{"compound": "amorphous InGaZnO4 of low density (5.24 g/cm³)", "system": "In atom (neighbours O at 2.03, 2.14 and 2.27 Å; H at 1.94 Å; nearest metal In at 2.99 Å; 1.79 Å from the defect) at an O vacancy holding one H (charge 0; as H on metal; the missing O was bonded to 2 In and 2 Zn; nearest metals In at 1.8 Å, In at 2.2 Å, Zn at 2.3 Å, Zn at 2.5 Å and Ga at 4.0 Å)", "method": "HSE06 on r2SCAN geometries", "remark": "a learned potential made the glass; this form is never the stable one in HSE06", "site-projected s spin magnetisation (PAW sphere) [electrons]": 0.034, "atomic p spin population (PAW sphere) [electrons]": 0.016, "d-orbital spin population in the atom's PAW sphere [electrons]": 0.006}
{"compound": "amorphous Ga-Zn mixed oxide with a molar Ga-to-Zn ratio of 1:1", "system": "Zn atom (neighbours O at 1.94, 2.01 and 2.35 Å; nearest metal Zn at 2.74 Å; 2.86 Å from the defect) with the most spin in its sphere at an O vacancy holding one H (charge 0; as H on metal; the missing O was bonded to 1 Ga and 3 Zn; nearest metals Ga at 1.9 Å, Zn at 2.4 Å, Zn at 2.6 Å, Ga at 2.8 Å and Zn at 2.9 Å)", "method": "r2SCAN", "remark": "a learned potential made the glass; this form is never the stable one in HSE06", "site-projected s spin magnetisation (PAW sphere) [electrons]": 0.075, "atomic p spin population (PAW sphere) [electrons]": 0.053, "d-orbital spin population in the atom's PAW sphere [electrons]": 0.004}
{"compound": "amorphous In-Ga mixed oxide with a molar In-to-Ga ratio of 2:1", "system": "O atom (neighbours In at 2.08 Å (which has 4 O), In at 2.09 Å (6 O), Ga at 2.21 Å (6 O), In at 2.60 Å (7 O); 3.53 Å from the defect) at an O vacancy (charge +1; the missing O was bonded to 2 In and 2 Ga; nearest metals In at 1.8 Å, Ga at 2.0 Å, In at 2.3 Å, Ga at 2.8 Å and Ga at 3.4 Å)", "method": "r2SCAN", "remark": "a learned potential made the glass; it may ionize in a larger cell; this form is never the stable one in HSE06", "site-projected s spin magnetisation (PAW sphere) [electrons]": 0.002, "atomic p spin population (PAW sphere) [electrons]": 0.041}
{"compound": "amorphous In-Ga-Zn-O (In:Ga:Zn = 1:3:2)", "system": "Ga atom (neighbours O at 1.82, 1.83 and 1.85 Å; nearest metal Ga at 2.91 Å; 1.92 Å from the defect) with the most spin in its sphere at an O vacancy (charge +1; the missing O was bonded to 2 Ga and 1 Zn; nearest metals Ga at 1.6 Å, Ga at 1.9 Å, Zn at 2.1 Å, Zn at 3.8 Å and Ga at 3.8 Å)", "method": "LAK on r2SCAN geometries", "remark": "a learned potential made the glass; this form is never the stable one in HSE06", "site-projected s spin magnetisation (PAW sphere) [electrons]": 0.059, "atomic p spin population (PAW sphere) [electrons]": 0.082, "d-orbital spin population in the atom's PAW sphere [electrons]": 0.012}
{"compound": "amorphous In-Ga-Zn-O (In:Ga:Zn = 4:1:1)", "system": "In atom (neighbours O at 2.09, 2.09, 2.11, 2.24, 2.30 and 2.51 Å; nearest metal Zn at 3.23 Å; 2.45 Å from the defect) at interstitial H (charge 0; as H on metal; nearest metals Zn at 1.7 Å, In at 2.5 Å, In at 2.7 Å, Zn at 2.9 Å and In at 3.1 Å)", "method": "LAK on r2SCAN geometries", "remark": "a learned potential made the glass; the structure isn't a minimum in HSE06; this form is never the stable one in HSE06", "site-projected s spin magnetisation (PAW sphere) [electrons]": -0.004, "atomic p spin population (PAW sphere) [electrons]": -0.004, "d-orbital spin population in the atom's PAW sphere [electrons]": 0.001}
{"compound": "Ga₂O₃ with an amorphous structure", "system": "O atom (neighbours Ga at 1.82 Å (which has 4 O), Ga at 1.85 Å (3 O), Ga at 2.18 Å (5 O); 2.17 Å from the defect) at an O vacancy holding one H (charge 0; as H on metal; the missing O was bonded to 3 Ga; nearest metals Ga at 2.2 Å, Ga at 2.4 Å, Ga at 2.6 Å, Ga at 3.1 Å and Ga at 3.3 Å)", "method": "LAK on r2SCAN geometries", "remark": "a learned potential made the glass; this form is never the stable one in HSE06", "site-projected s spin magnetisation (PAW sphere) [electrons]": 0.005, "atomic p spin population (PAW sphere) [electrons]": 0.055}
{"compound": "amorphous In-Ga-Zn-O (In:Ga:Zn = 2:1:2)", "system": "In atom (neighbours O at 2.05, 2.07, 2.11 and 2.12 Å; nearest metal Zn at 2.95 Å; 2.16 Å from the defect) at an O vacancy (charge +1; the missing O was bonded to 3 In; nearest metals In at 2.1 Å, In at 2.2 Å, In at 2.6 Å, In at 3.3 Å and Zn at 3.5 Å)", "method": "HSE06 on r2SCAN geometries", "remark": "a learned potential made the glass; this form is never the stable one in HSE06", "site-projected s spin magnetisation (PAW sphere) [electrons]": 0.016, "atomic p spin population (PAW sphere) [electrons]": 0.009, "d-orbital spin population in the atom's PAW sphere [electrons]": 0.005}
{"compound": "amorphous In-Ga-Zn oxide (In:Ga:Zn = 1:1:2)", "system": "In atom (neighbours O at 2.12, 2.14, 2.22, 2.28 and 2.32 Å; nearest metal Zn at 2.93 Å; 2.12 Å from the defect) with the most spin in its sphere at an O vacancy (charge +1; the missing O was bonded to 2 In and 2 Zn; nearest metals Zn at 2.0 Å, In at 2.1 Å, In at 2.3 Å, Zn at 2.5 Å and In at 3.2 Å)", "method": "r2SCAN", "remark": "a learned potential made the glass; this form is never the stable one in HSE06", "site-projected s spin magnetisation (PAW sphere) [electrons]": 0.056, "atomic p spin population (PAW sphere) [electrons]": 0.037, "d-orbital spin population in the atom's PAW sphere [electrons]": 0.005}
{"compound": "amorphous In-Ga mixed oxide with a molar In-to-Ga ratio of 3:1", "system": "H atom (neighbours Ga at 1.66 Å (which has 3 O), In at 1.96 Å (5 O); nearest O at 2.71 and 2.72 Å) at an O vacancy holding one H (charge 0; as H on metal; the missing O was bonded to 2 In and 2 Ga; nearest metals Ga at 2.0 Å, In at 2.3 Å, Ga at 2.4 Å, In at 2.4 Å and Ga at 3.4 Å)", "method": "HSE06 on r2SCAN geometries", "remark": "a learned potential made the glass; it may ionize in a larger cell; this form is never the stable one in HSE06", "site-projected s spin magnetisation (PAW sphere) [electrons]": 0.000}
{"compound": "amorphous In-Ga-Zn-O (In:Ga:Zn = 3:1:1)", "system": "In atom (neighbours O at 2.13, 2.13, 2.16, 2.22, 2.23 and 2.28 Å; nearest metal Zn at 3.03 Å; 5.09 Å from the defect) at an O vacancy (charge +1; the missing O was bonded to 4 In; nearest metals In at 1.9 Å, In at 2.1 Å, In at 2.3 Å, In at 2.8 Å and Zn at 3.8 Å)", "method": "HSE06 on r2SCAN geometries", "remark": "a learned potential made the glass; the structure isn't a minimum in HSE06; this form is never the stable one in HSE06", "site-projected s spin magnetisation (PAW sphere) [electrons]": 0.002, "atomic p spin population (PAW sphere) [electrons]": 0.002, "d-orbital spin population in the atom's PAW sphere [electrons]": 0.001}
{"compound": "amorphous In-Ga-Zn-O (In:Ga:Zn = 5:1:6)", "system": "In atom (neighbours O at 2.14, 2.16, 2.16, 2.17 and 2.27 Å; nearest metal Zn at 3.00 Å; 3.46 Å from the defect) at interstitial H (charge 0; as H on metal; nearest metals Zn at 1.8 Å, Zn at 1.8 Å, In at 2.1 Å, Zn at 2.9 Å and In at 3.5 Å)", "method": "HSE06 on r2SCAN geometries", "remark": "a learned potential made the glass; the structure isn't a minimum in HSE06; this form is never the stable one in HSE06", "site-projected s spin magnetisation (PAW sphere) [electrons]": -0.002, "atomic p spin population (PAW sphere) [electrons]": -0.002, "d-orbital spin population in the atom's PAW sphere [electrons]": 0.000}